| formula | symmetry | system | theory | remark | result |
|---|---|---|---|---|---|
| Sc3PN | Pnma | (210) slab | r2SCAN meta-GGA | - | work function 2.94 eV |
| Ba2Ta2O7 | Imma | - | r2SCAN meta-GGA | - | volume 14.8 Å³/atom |
| Be7Cd8SnGe16P32 | I-4 | (110) surface | r2SCAN meta-GGA | - | surface energy 0.70 J/m2 |
| Ba2MgAs2 | Ibam | (130) slab | r2SCAN meta-GGA | - | surface energy 0.59 J/m2 |
| BaGeTeO6 | P312 | (10-11) slab | r²SCAN+rVV10 | may be polar | surface energy 1.04 J/m2 |
| Mg2In2Te5 | P-3m1 | - | r²SCAN+rVV10 | - | formation energy -0.68 eV/atom |
| Ag4In4WO4(SeO4)7 | Cm | - | r2SCAN meta-GGA | - | bulk modulus 38 GPa |
| YMoB4 | Pbam | (211) slab | the study of adsorption in HSE06+D4 (starting from r²SCAN+rVV10's structures) | - | adsorption energy of H by HSE06+D4 -1.63 eV |
| Gd3ScTa12O36 | Cm | - | r2SCAN meta-GGA | - | shear modulus 86 GPa; Young's modulus 213 GPa |
| Hf3InN | Cmcm | (011) slab | r2SCAN meta-GGA | - | work function 3.77 eV |
| Ga2Si3O9 | P6_3/mcm | - | DD-r²SCANH with spin-orbit coupling | - | excess of the least direct gap over the band gap by DD-r2SCANH 0.00 eV |
| cubic Heusler Ni2MnGa | - | (331) slab | r2SCAN meta-GGA | - | surface energy 1.83 J/m2 |
| Sc3CoC4 | Immm | (112) surface | r2SCAN meta-GGA | - | adsorption energy of H by r2SCAN -1.13 eV |
| CoTiO3 | R-3 | - | r2SCAN meta-GGA | - | calculated least direct gap 1.41 eV |
| Pb16AuZr12Ti3O48 | P1 | - | r2SCAN meta-GGA | - | density 8.10 g/cm³; energy above competing phases 59 meV/atom; cohesive energy 5.86 eV/atom |
| Mo3Pd13 | Amm2 | O at an interstitial site | r2SCAN meta-GGA | - | binding energy of one added O atom 1.23 eV; volume that one added O atom takes up 10.4 Å³; change of the cell's net moment with one O atom added 0.00 μB |
| In5Ge | Cmmm | - | r²SCAN+rVV10 | with most of the surface rearranged | elongation of the equilibrium shape 1.06; flatness of the equilibrium shape 1.05; mean surface energy of the equilibrium shape 0.458 J/m²; formation energy of a 5 nm particle 0.190 eV per atom |
| Cu3Ag4 | I4/mmm | - | r²SCAN+rVV10 | - | formation energy 0.05 eV/atom |
| Ca2Pd3Cu | R-3m | (11-23) slab | r²SCAN+rVV10 | - | work function 3.49 eV |
| AgAsS | Pnma | - | the study of doping limits (r²SCAN+rVV10, against HSE06's band edges) | - | n-type doping limit below the conduction-band bottom 0.14 eV; p-type doping limit above the valence-band top -0.87 eV |
| Ag16BiGa8Al7Te32 | I-4 | - | r²SCAN+rVV10 | - | volume 30.7 Å³/atom |
| ordered Hg0.5Zn0.5PbSb2 | I-4 | - | r²SCAN+rVV10 | - | density 7.09 g/cm³; energy above competing phases 114 meV/atom; cohesive energy 2.40 eV/atom; states at Fermi level 0.12 per eV per atom |
| BaVTeO6 | P-31c | - | r²SCANh | - | net magnetic moment 0.00 μB/atom |
| CaHf(BO3)2 | R-3 | - | DFT-LDA | - | bulk modulus 135 GPa |